rev-vdW-DF2 gives SnHfO₃ in R3̄ ((0001) biaxial strain, ε = -3%) a me* of 0.98 mₑ. GGA-PBEsol gives MgGeN₂ in P2₁/c ((010) biaxial strain, ε = +2%) a me* of 0.24 mₑ. GGA-PBE predicts that Mg2GeSnO6 in R3 has a me* of 0.31 mₑ. GFN1-xTB (tight binding) predicts that ordered MoS₀.₅Se₁.₅ in P3̄m1 ((0001) biaxial strain, ε = +1.5%) (remark: doubtful: it relaxed to a cell whose proportions differ from the given one's by over 8%) has a me* of 0.95 mₑ. rev-vdW-DF2 predicts that SnZnO₂ in P4/nmm has a me* of 0.37 mₑ. GGA-PBE predicts that a sheet of SnBiSbTe4 (+1.5% biaxial strain in its plane) has a me* of 0.10 mₑ. GGA-PBE gives MgCdZn₂O₄ in Amm2 ((001) biaxial strain, ε = -2.4%) a me* of 0.18 mₑ. r²SCAN gives CsPbBrCl2 in P4/mmm (-2% biaxial strain in the (100) plane) a me* of 0.21 mₑ. GGA-PBEsol gives Pb₂HfTiO₆ in I4mm ((100) biaxial strain, ε = -2%) a me* of 0.40 mₑ. r²SCAN gives MgCd₂ZnTe₄ in Pm (at 3 GPa) a me* of 0.14 mₑ. GLLB-SC gives ordered Ga₀.₂₅Al₀.₇₅As in Cm (strained +3% in shear between [001] and [010]) a me* of 0.16 mₑ. GLLB-SC predicts that ordered W₀.₅Mo₀.₅Te₂ in P6̄m2 has a me* of 0.42 mₑ.